Simulation summary

r²SCAN gives Ti₂VSi₂ (P4/mbm) (-0.5% uniaxial deformation along [110]) a cell length a of 6.432 angstrom, a unit-cell parameter c of 3.480 angstrom, a theoretical density of 4.678 g/cm3, a mean nearest-neighbour (NN) spacing of 2.449 angstrom, a shortest Ti–neighbor distance in the first coordination shell of 2.502 angstrom and a largest Ti–ligand distance in the first coordination shell of 2.623 angstrom. r²SCAN predicts that Mn₂RuC₆As₆ (P-31m) has a cell length a of 7.430 angstrom, a unit-cell parameter c of 6.903 angstrom, a theoretical density of 3.685 g/cm3 and a mean nearest-neighbour (NN) spacing of 1.869 angstrom.